Calculated properties

When TlScSSe (R3m) is calculated with PBE (remark: doubtful), the me* is 1.15 mₑ.